Computed values

* BN [Fmm2, no. 42], atomically thin sheet, number of layers: 4: PBE VBM depth below vacuum 5.69 eV
* Ga$_{3}$As$_{2}$P [I-4m2, no. 119], (100)-oriented surface, 10.0 Å thick film: r2SCAN+rVV10 VBM depth below vacuum 5.26 eV
* GeSiO$_{4}$ [P-42$_{1}$m, no. 113], (100)-oriented surface, 8.6 Å thick film: PBE VBM depth below vacuum 8.27 eV
* Zr4N4Cl3Br, neutral Br-on-Cl antisite (site 2 of 2) in a sheet, 36-atom cell: r2SCAN+D3(BJ) (remark: doubtful) VBM depth below vacuum 6.81 eV
* SnS [Pnma], (010) surface, 6.0 Å film: PBEsol VBM depth below vacuum 4.94 eV; vs lab value: SnS (Pnma): ionisation energy = 4.71 eV (single crystal, 300 K, XPS)
* SnSi$_{5}$ [Imm2, no. 44], (010)-oriented surface, H-terminated 11.9 Å slab: PBEsol VBM depth below vacuum 4.27 eV
* ScInSe$_{3}$ [P3m1, no. 156], atomically thin sheet, 1-layer: LDA (remark: doubtful) VBM depth below vacuum 4.73 eV
* Bi$_{4}$Sb$_{2}$Te$_{7}$S$_{2}$, atomically thin sheet: PBEsol VBM depth below vacuum 5.27 eV
* AgGaTe$_{2}$ [I-42d, no. 122], (110)-oriented surface, 6.7 Å thick film: PBE VBM depth below vacuum 4.93 eV
* Sn$_{3}$SiS$_{8}$, atomically thin sheet: PBEsol VBM depth below vacuum 6.57 eV
* Ge$_{2}$Sb$_{2}$Te$_{5}$ [Cm, no. 8], (010)-oriented surface, 12.2 Å thick film: WC VBM depth below vacuum 4.52 eV
* In2GaSb3 [Imm2], (010) surface, 20.3 Å film: HSE03 VBM depth below vacuum 4.68 eV
* KMgAs [P63mc], (11-20) surface, 4.5 Å film: PBEsol VBM depth below vacuum 3.00 eV
* Al2SeS [P-3m1], sheet, 2 layers: PBE+D3(BJ) VBM depth below vacuum 5.81 eV
* CsBaI$_{3}$ [Pnma, no. 62], (010)-oriented surface, 5.2 Å thick film: r2SCAN VBM depth below vacuum 6.63 eV
* wurtzite SiGe [P63mc], (11-20) surface, 11.9 Å film, hydrogen-capped: PBE VBM depth below vacuum 4.51 eV